{"formula": "La4PdAg3", "sg": "Pmm2", "xc": "HSE12", "density of states within about 0.4 eV of the Fermi energy [states/eV per atom]": 0.706}